Computed values

DFT-PBEsol predicts that intermetallic TiCuGa2 (#12) has a cell volume per atom of 14.0 Å^3/atom.
PET-OMat-S (machine-learned potential) predicts that 3C-SiC (F-43m) (+0.75% shear strain between [110] and [001]) has an elastic strain energy of 0.433 meV atom⁻¹ and a τ_shear of 1.762 GPa.
DFT-HSE06 predicts that titanium tungsten oxide (TiW2O8) (#12) (in the unit cell of ZrW2O8) has a computed VBM–CBM gap of 3.62 eV.
DFT (LDA) predicts that Ta4ON (I-4m2) has a computed VBM–CBM gap of 0.00 eV.
HSEsol predicts that Ta2WSiC4 (#156) (+1.6% isotropic strain within the (0001) plane) has a cell volume per atom of 12.8 Å^3/atom.
DFT-r2SCAN gives intermetallic FeNi2Cu (#123) (in the unit cell of FePd2Cu) a density of electronic states g(E) within roughly 0.2 eV on either side of the Fermi level of 0.636 states/eV per atom, a mean Fermi velocity ⟨vF⟩ of 4.313 10⁵ m/s, a spin polarization P close to the Fermi level of -48.25 % and a largest atomic spin magnetic moment of 3.291 μ_B.
DFT-HSE06 gives PdSe2F (C2221) a density of electronic states g(E) within roughly 0.2 eV on either side of the Fermi level of 0.335 states/eV per atom.
HSE03 gives Heusler MgNi2In (#225) a computed VBM–CBM gap of 0.00 eV.
MACE-MPA-0 (machine-learned potential) gives BiNbO4 (P2/c) a ΔHf of -2.24 eV/atom.
GFN1-xTB (tight binding) predicts that SnC5Si2 (#82) has a lowest ω_opt(Γ) (< 0 if imaginary) of 231.4 cm-1.
MS0 gives francium rubidium silver antimonide (FrRb2Ag3Sb2) (#166) a cell volume per atom of 35.7 Å^3/atom.
LDA+SOC gives wurtzite CdSe ([1-100] axis strained uniaxially by +1%) a computed Eg^dir of 0.184 eV. In the lab, unstrained CdSe (P63mc) shows a band gap of 1.73 eV (bulk).
HISS predicts that Ag2CdGeSe4 (I-42m) (on the lattice of Ag2CdSnSe4) has a computed VBM–CBM gap of 1.13 eV.
r2SCAN+D3(BJ)-ATM gives barium cadmium oxide (BaCd2O3) (#71) a highest zone-center phonon frequency of the computed cell of 532.7 cm-1.
DFT-PBEsol gives BaAl2PtSi (I4mm) (on the lattice of BaMg2PtSi) a room-temperature resistivity of 32.1 uOhm cm.
DFT-PBEsol predicts that calcium zirconium nitride (CaZrN2) (#166) (external pressure of 1.5 GPa) has a cell volume per atom of 12.9 Å^3/atom.